Simulation summary

crystal, system, theory, remark, result
an O vacancy in a stack of monoclinic HfO2(010) between Pt(111) electrodes, "7.1 Å from the electrode's outer plane at interface 1, in the monoclinic HfO2, at a site bonded to 3 Hf, 9.4×10¹³ per cm²", r²SCAN, one site in one model, equilibrium defect charge state at the electrode's Fermi level 2 e; defect-induced gain in Bader electrons of the electrode 0.81; shortest cross-vacancy Hf-Hf distance 3.62 angstrom
F on O's site in a stack of orthorhombic Hf0.5Zr0.5O2 between TiN(111) electrodes with 5.6 more O per nm², "7.1 Å from the electrode's outer plane at interface 1, in the orthorhombic Hf0.5Zr0.5O2, at a site bonded to 2 Hf + 1 Zr, 6.3×10¹³ per cm²", LAK, one site in one model; the oxide holds a little charge at the Fermi level, equilibrium defect charge state at the electrode's Fermi level 0.00 e
vacant O site in a stack of non-crystalline Al2O3 between TaN(001) contacts with 4.8×10¹⁴ more O atoms per cm², "in a-Al2O3, 7.8 Å from the outermost atomic plane of the electrode at interface 2, coordinated by 3 Al, 8.0×10¹³ cm⁻²", HSE06, one site in one model, equilibrium defect charge state at the electrode's Fermi level 0.00 e; defect-induced gain in Bader electrons of the electrode -0.02; shortest cross-vacancy Al-Al distance 2.85 angstrom
F on O's site in a stack of amorphous Al2O3 between Ru(0001) electrodes, "8.2 Å from the electrode's outer plane at interface 1, in the amorphous Al2O3, at a site bonded to 3 Al, 10.5×10¹³ per cm²", r²SCAN, one site in one model; includes another atom's leaving its site; the charge is unsure, equilibrium defect charge state at the electrode's Fermi level 1 e
interstitial oxygen in a stack of amorphous Al2O3 sandwiched between Mo(110) electrodes, "interface 1, 8.8 Å from the electrode's outermost plane, within the amorphous Al2O3, 8.9×10¹³ per cm²", LAK, one site in one model; includes another atom's leaving its site, equilibrium defect charge state at the electrode's Fermi level -2 e
O vacancy in a stack of amorphous HfO2 and amorphous SiO2 between TiN(001) electrodes with 1.7 more O per nm², "6.5 Å from the electrode's outer plane at interface 1 (with the amorphous HfO2), in the amorphous HfO2, at a site bonded to 3 Hf, 8.6×10¹³ per cm²", r²SCAN, one site in one model, equilibrium defect charge state at the electrode's Fermi level 0.00 e; defect-induced gain in Bader electrons of the electrode 0.00; shortest cross-vacancy Hf-Hf distance 3.22 angstrom
an O vacancy in a stack of amorphous HfO2 between Ti3AlC(001) electrodes, "6.1 Å from the electrode's outer plane at interface 1, in the amorphous HfO2, at a site bonded to 3 Hf, 7.2×10¹³ per cm²", r²SCAN, one site in one model; the oxide holds a little charge at the Fermi level, equilibrium defect charge state at the electrode's Fermi level 0.00 e
Mo(110)/m-HfO2(010)/Mo(110) stack with an interstitial O, "at a distance of 9.8 Å from the surface atomic plane of the electrode at interface 1, within monoclinic HfO2, areal concentration 9.4×10¹³ cm⁻²", HSE06, one site in one model; the defect moves or rebonds away from this site, "equilibrium defect charge state at the electrode's Fermi level -2 e; defect-induced gain in Bader electrons of the electrode -0.55; d(O–Hf), shortest bond of the O atom 2.03 angstrom; oxygen Bader charge -1.34 e"
vacant O site in a stack of non-crystalline HfO2 between TiN(111) contacts with 5.2×10¹⁴ more O atoms per cm², "in a-HfO2, 9.4 Å from the outermost atomic plane of the electrode at interface 1, coordinated by 4 Hf, 8.6×10¹³ cm⁻²", r²SCAN, one site in one model, equilibrium defect charge state at the electrode's Fermi level 0.00 e; defect-induced gain in Bader electrons of the electrode 0.07; shortest cross-vacancy Hf-Hf distance 3.07 angstrom
F in place of O in the W(001)/Hf0.5Zr0.5O2 (orthorhombic)/W(001) heterostructure, "o-Hf0.5Zr0.5O2, interface 2, distance to outer electrode plane 9.0 Å, first shell 1 Hf + 2 Zr, 7.5×10¹³/cm²", r²SCAN, one site in one model, "equilibrium defect charge state at the electrode's Fermi level 1 e; defect-induced gain in Bader electrons of the electrode 0.23; fluorine Bader charge -0.81 e; d(F–Zr), shortest bond of the F atom 2.16 angstrom"
"substitutional F_O in the a-SiO2-based stack between Ru(0001) electrodes, O excess 1.1 nm⁻²", "in a-SiO2, 10.4 Å from the outermost atomic plane of the electrode at interface 1, coordinated by 2 Si, 10.5×10¹³ cm⁻²", LAK, one site in one model; the defect moves or rebonds away from this site; another charge is nearly as low, equilibrium defect charge state at the electrode's Fermi level 0.00 e; defect-induced gain in Bader electrons of the electrode -0.01; fluorine Bader charge -0.89 e
single missing O atom in a stack of amorphous SiO2 between two Pt(111) electrodes, "in a-SiO2, 5.8 Å from the outermost atomic plane of the electrode at interface 1, coordinated by 2 Si, 9.9×10¹³ cm⁻²", LAK, one site in one model; run without spin, equilibrium defect charge state at the electrode's Fermi level 0.00 e; defect-induced gain in Bader electrons of the electrode -0.04
Al-substituted Zr site in an a-ZrO2 stack with TiN(001) electrodes on both sides and 5.2 more O per square nanometre, "in a-ZrO2, 8.4 Å from the outermost atomic plane of the electrode at interface 1, coordinated by 6 O, 8.6×10¹³ cm⁻²", r²SCAN, one site in one model, "equilibrium defect charge state at the electrode's Fermi level -1 e; defect-induced gain in Bader electrons of the electrode -0.34; aluminum Bader charge 2.58 e; d(Al–O), shortest bond of the Al atom 1.76 angstrom"
interstitial H in a TiN(001)/a-Al2O3/TiN(001) stack with an excess of 5.2 O per nm², "interface 1, 8.4 Å from the electrode's outermost plane, within the amorphous Al2O3, 8.6×10¹³ per cm²", r²SCAN, one site in one model, "equilibrium defect charge state at the electrode's Fermi level 1 e; defect-induced gain in Bader electrons of the electrode 0.37; hydrogen Bader charge 0.62 e; d(H–O), shortest bond of the H atom 0.980 angstrom"
single missing O atom in a stack of amorphous Al2O3 between two W(110) electrodes, "in a-Al2O3, 7.2 Å from the outermost atomic plane of the electrode at interface 1, coordinated by 3 Al, 8.8×10¹³ cm⁻²", LAK, one site in one model, equilibrium defect charge state at the electrode's Fermi level 0.00 e
oxygen vacancy in a TaN(001)/m-HfO2(001)/TaN(001) electrode stack, "in m-HfO2, 6.2 Å from the outermost atomic plane of the electrode at interface 2, coordinated by 3 Hf, 7.5×10¹³ cm⁻²", LAK, one site in one model, equilibrium defect charge state at the electrode's Fermi level 0.00 e
interstitial H in an amorphous HfO2 stack with W(110) electrodes on both sides and 6.2 extra O per nm², "interface 1, 7.9 Å from the electrode's outermost plane, within the amorphous HfO2, 8.8×10¹³ per cm²", HSE06, one site in one model, "equilibrium defect charge state at the electrode's Fermi level -1 e; defect-induced gain in Bader electrons of the electrode -0.39; d(H–Hf), shortest bond of the H atom 1.96 angstrom; hydrogen Bader charge -0.54 e"
an O vacancy in a stack of amorphous HfO2 between Ru(0001) electrodes, "9.3 Å from the electrode's outer plane at interface 1, in the amorphous HfO2, at a site bonded to 3 Hf, 10.5×10¹³ per cm²", LAK, one site in one model, equilibrium defect charge state at the electrode's Fermi level 2 e; defect-induced gain in Bader electrons of the electrode 0.81